Simulation summary

Q: What does transition-state theory with Eckart tunneling on r2SCAN-D4//ωB97X-D3(BJ) give for the protonolysis reaction AlCl3(g) + HCOOH(g) → Al(HCOO)Cl2(g) + HCl(g) (remark: the same calculation in ωB97M-V missed its lab check on rates; overstated, as the saddle lies below the reactants)?
A: The log₁₀ of the rate coefficient in cm³ molecule⁻¹ s⁻¹ at 100 °C in the high-pressure limit is -10.2, the log₁₀ of the rate coefficient in cm³ molecule⁻¹ s⁻¹ at 200 °C in the high-pressure limit is -10.9, the log₁₀ of the rate coefficient in cm³ molecule⁻¹ s⁻¹ at 300 °C in the high-pressure limit is -11.3 and the log₁₀ of the rate coefficient in cm³ molecule⁻¹ s⁻¹ at 400 °C in the high-pressure limit is -11.6.

Task: estimate the transition-state theory with Eckart tunneling on ωB97M-V//ωB97X-D3(BJ) result for the gas-phase ligand exchange Pt(CH3)3Cp + AlH3 → PtH(CH3)3 + AlH2Cp (remark: not checked against measurements; one step's saddle wasn't found in DFT; the pair may be trapped as a complex).
Answer: log₁₀ of the rate coefficient in cm³ molecule⁻¹ s⁻¹ at 100 °C in the high-pressure limit -19.9, log₁₀ of the rate coefficient in cm³ molecule⁻¹ s⁻¹ at 200 °C in the high-pressure limit -17.3, log₁₀ of the rate coefficient in cm³ molecule⁻¹ s⁻¹ at 300 °C in the high-pressure limit -15.9 and log₁₀ of the rate coefficient in cm³ molecule⁻¹ s⁻¹ at 400 °C in the high-pressure limit -15.5

Q: What does transition-state theory with Eckart tunneling on PW6B95-D3(BJ)//ωB97X-D3(BJ) give for the gas-phase oxygen transfer Ru(dmbd)(CO)2 + N2O → RuO(dmbd)(CO)2 + N2 (dmbd: 2,3-dimethylbutadiene) (remark: the same calculation in ωB97M-V missed its lab check on rates; spin-contaminated; part of the path wasn't followed, so the barrier may be higher)?
A: The log₁₀ of the rate coefficient in cm³ molecule⁻¹ s⁻¹ at 100 °C in the high-pressure limit is -27.3, the log₁₀ of the rate coefficient in cm³ molecule⁻¹ s⁻¹ at 200 °C in the high-pressure limit is -24.5, the log₁₀ of the rate coefficient in cm³ molecule⁻¹ s⁻¹ at 300 °C in the high-pressure limit is -22.6 and the log₁₀ of the rate coefficient in cm³ molecule⁻¹ s⁻¹ at 400 °C in the high-pressure limit is -21.2.

Q: What does transition-state theory with Eckart tunneling on ωB97M-V//ωB97X-D3(BJ) (ωB97X-V for some structures) give for gas-phase ligand exchange between RuOF4 and Al(CH3)3 to form RuO(CH3)F3 and Al(CH3)2F (remark: not checked against measurements; overstated, as the saddle lies below the reactants)?
A: The log₁₀ of the rate coefficient in cm³ molecule⁻¹ s⁻¹ at 100 °C in the high-pressure limit is -11.8, the log₁₀ of the rate coefficient in cm³ molecule⁻¹ s⁻¹ at 200 °C in the high-pressure limit is -12.3, the log₁₀ of the rate coefficient in cm³ molecule⁻¹ s⁻¹ at 300 °C in the high-pressure limit is -12.7 and the log₁₀ of the rate coefficient in cm³ molecule⁻¹ s⁻¹ at 400 °C in the high-pressure limit is -12.9.

Task: estimate the transition-state theory with Eckart tunneling on ωB97M-V//ωB97X-D3(BJ) result for the gas-phase abstraction Rh(acac)3 + H → Rh(CH3C(O)CHC(CH2)O)(acac)2 + H2 (acac: acetylacetonate) (remark: not checked against measurements).
Answer: log₁₀ of the rate coefficient in cm³ molecule⁻¹ s⁻¹ at 100 °C in the high-pressure limit -14.3, log₁₀ of the rate coefficient in cm³ molecule⁻¹ s⁻¹ at 200 °C in the high-pressure limit -13.5, log₁₀ of the rate coefficient in cm³ molecule⁻¹ s⁻¹ at 300 °C in the high-pressure limit -12.9 and log₁₀ of the rate coefficient in cm³ molecule⁻¹ s⁻¹ at 400 °C in the high-pressure limit -12.5

Task: estimate the transition-state theory with Eckart tunneling on r2SCAN-D4//ωB97X-D3(BJ) result for the protonolysis reaction SiH2Cl2(g) + HCOOH(g) → SiHCl2OCHO(g) + H2(g) (remark: the same calculation in ωB97M-V missed its lab check on rates).
Answer: log₁₀ of the rate coefficient in cm³ molecule⁻¹ s⁻¹ at 100 °C in the high-pressure limit -24.4, log₁₀ of the rate coefficient in cm³ molecule⁻¹ s⁻¹ at 200 °C in the high-pressure limit -22.4, log₁₀ of the rate coefficient in cm³ molecule⁻¹ s⁻¹ at 300 °C in the high-pressure limit -21.1 and log₁₀ of the rate coefficient in cm³ molecule⁻¹ s⁻¹ at 400 °C in the high-pressure limit -20.1

Q: What does transition-state theory with Eckart tunneling on ωB97M-V//ωB97X-D3(BJ) give for the gas-phase ligand exchange PtCl2(CO)2 + SiH2Cl2 → PtHCl(CO)2 + SiHCl3 (remark: not checked against measurements)?
A: The log₁₀ of the rate coefficient in cm³ molecule⁻¹ s⁻¹ at 100 °C in the high-pressure limit is -30.1, the log₁₀ of the rate coefficient in cm³ molecule⁻¹ s⁻¹ at 200 °C in the high-pressure limit is -27.0, the log₁₀ of the rate coefficient in cm³ molecule⁻¹ s⁻¹ at 300 °C in the high-pressure limit is -24.9 and the log₁₀ of the rate coefficient in cm³ molecule⁻¹ s⁻¹ at 400 °C in the high-pressure limit is -23.4.

Task: estimate the transition-state theory with Eckart tunneling on PBE0-D3(BJ)//ωB97X-D3(BJ) result for the protonolysis reaction MoO2Br2(g) + CH3OH(g) → MoO2(CH3O)Br(g) + HBr(g) (remark: the same calculation in ωB97M-V missed its lab check on rates).
Answer: log₁₀ of the rate coefficient in cm³ molecule⁻¹ s⁻¹ at 100 °C in the high-pressure limit -18.7, log₁₀ of the rate coefficient in cm³ molecule⁻¹ s⁻¹ at 200 °C in the high-pressure limit -17.8, log₁₀ of the rate coefficient in cm³ molecule⁻¹ s⁻¹ at 300 °C in the high-pressure limit -17.1 and log₁₀ of the rate coefficient in cm³ molecule⁻¹ s⁻¹ at 400 °C in the high-pressure limit -16.6

Task: estimate the transition-state theory with Eckart tunneling on ωB97M-V//ωB97X-D3(BJ) result for gas-phase ligand exchange between TiI4 and SiH2Cl2 to form TiClI3 and SiH2ClI (remark: not checked against measurements).
Answer: log₁₀ of the rate coefficient in cm³ molecule⁻¹ s⁻¹ at 100 °C in the high-pressure limit -29.5, log₁₀ of the rate coefficient in cm³ molecule⁻¹ s⁻¹ at 200 °C in the high-pressure limit -26.3, log₁₀ of the rate coefficient in cm³ molecule⁻¹ s⁻¹ at 300 °C in the high-pressure limit -24.2 and log₁₀ of the rate coefficient in cm³ molecule⁻¹ s⁻¹ at 400 °C in the high-pressure limit -22.7

Q: What does transition-state theory with Eckart tunneling on PW6B95-D3(BJ)//ωB97X-D3(BJ) give for gas-phase ligand exchange between SiH2I2 and SiH3N(CH3)2 to form SiHI2N(CH3)2 and SiH4 (remark: not checked against measurements; part of the path wasn't followed, so the barrier may be higher)?
A: The log₁₀ of the rate coefficient in cm³ molecule⁻¹ s⁻¹ at 100 °C in the high-pressure limit is -25.6, the log₁₀ of the rate coefficient in cm³ molecule⁻¹ s⁻¹ at 200 °C in the high-pressure limit is -23.6, the log₁₀ of the rate coefficient in cm³ molecule⁻¹ s⁻¹ at 300 °C in the high-pressure limit is -22.3 and the log₁₀ of the rate coefficient in cm³ molecule⁻¹ s⁻¹ at 400 °C in the high-pressure limit is -21.3.

Q: What does transition-state theory with Eckart tunneling on ωB97M-V//ωB97X-D3(BJ) give for the gas-phase protolysis MoO2Cl2 + HI → MoO2ClI + HCl (remark: this method missed its lab check on rates)?
A: The log₁₀ of the rate coefficient in cm³ molecule⁻¹ s⁻¹ at 100 °C in the high-pressure limit is -22.7, the log₁₀ of the rate coefficient in cm³ molecule⁻¹ s⁻¹ at 200 °C in the high-pressure limit is -20.7, the log₁₀ of the rate coefficient in cm³ molecule⁻¹ s⁻¹ at 300 °C in the high-pressure limit is -19.4 and the log₁₀ of the rate coefficient in cm³ molecule⁻¹ s⁻¹ at 400 °C in the high-pressure limit is -18.4.

Task: estimate the transition-state theory with Eckart tunneling on r2SCAN-D4//ωB97X-D3(BJ) result for the gas-phase protolysis Rh(cod)Cp + HCl → Rh(cod)Cl + CpH (cod: 1,5-cyclooctadiene) (remark: the same calculation in ωB97M-V missed its lab check on rates).
Answer: log₁₀ of the rate coefficient in cm³ molecule⁻¹ s⁻¹ at 100 °C in the high-pressure limit -22.7, log₁₀ of the rate coefficient in cm³ molecule⁻¹ s⁻¹ at 200 °C in the high-pressure limit -20.8, log₁₀ of the rate coefficient in cm³ molecule⁻¹ s⁻¹ at 300 °C in the high-pressure limit -19.5 and log₁₀ of the rate coefficient in cm³ molecule⁻¹ s⁻¹ at 400 °C in the high-pressure limit -18.6